DFT results

compound & method & remark & Φ$_{m}$,eff [eV] \\
\hline
crystalline MoWC$_{2}$–amorphous Al$_{2}$O$_{3}$ interface & r2SCAN meta-GGA & a learned potential made the glass; this method failed its lab check & 4.248 \\
crystalline Zr$_{3}$HfC$_{4}$–amorphous Al$_{2}$O$_{3}$ interface & r2SCAN meta-GGA & a learned potential made the glass; this method failed its lab check & 4.621 \\
crystalline Hf3TaN4 on amorphous HfSiO4 with 4.5 O/nm² between them & r2SCAN meta-GGA & a learned potential made the glass; this method failed its lab check & 4.315 \\
Al$_{3}$Ca–amorphous HfO$_{2}$ interface & r2SCAN meta-GGA & a learned potential made the glass; this method failed a lab check: effective work function on HfO₂ & 3.227 \\
largely disordered HfNi–amorphous ZrO$_{2}$ interface, interfacial oxygen 2 nm⁻² & r2SCAN meta-GGA & a learned potential made the glass; this method failed its lab check & 3.492 \\
Cu$_{3}$Ga–amorphous HfO$_{2}$ interface & r2SCAN meta-GGA & a learned potential made the glass; this method failed a lab check: effective work function on HfO₂ & 4.014 \\
largely disordered CdHf–amorphous HfO$_{2}$ interface, interfacial oxygen 2 nm⁻² & r2SCAN meta-GGA & a learned potential made the glass; this method failed its lab check & 3.541 \\
HfMn–amorphous HfO$_{2}$ interface & r2SCAN meta-GGA & a learned potential made the glass; this method failed a lab check: effective work function on HfO₂ & 3.586 \\
largely disordered VY on amorphous Al2O3 with 4.5 O/nm² between them & r2SCAN meta-GGA & a learned potential made the glass; this method failed its lab check & 3.007 \\
crystalline Ru3Ta on amorphous Al2O3 with 4.5 O/nm² between them & r2SCAN meta-GGA & a learned potential made the glass; this method failed its lab check & 4.676 \\
crystalline RuTc on amorphous Al2O3 with 2 O/nm² between them & r2SCAN meta-GGA & a learned potential made the glass; this method failed its lab check & 4.808 \\
CoGa on amorphous HfO2 & r2SCAN meta-GGA & a learned potential made the glass; this method failed a lab check: effective work function on HfO₂ & 3.884 \\
crystalline ZrN–amorphous ZrO$_{2}$ interface, interfacial oxygen 7 nm⁻² & r2SCAN meta-GGA & a learned potential made the glass; this method failed its lab check & 4.247 \\
crystalline W$_{3}$AlN$_{4}$–amorphous HfO$_{2}$ interface, interfacial oxygen 7 nm⁻² & r2SCAN meta-GGA & a learned potential made the glass; this method failed its lab check & 4.767 \\
crystalline Mo$_{3}$Mg–amorphous HfO$_{2}$ interface & r2SCAN meta-GGA & a learned potential made the glass; this method failed its lab check & 3.841 \\
crystalline Cu$_{3}$Pd–amorphous Al$_{2}$O$_{3}$ interface, interfacial oxygen 7 nm⁻² & r2SCAN meta-GGA & a learned potential made the glass; this method failed its lab check & 6.447 \\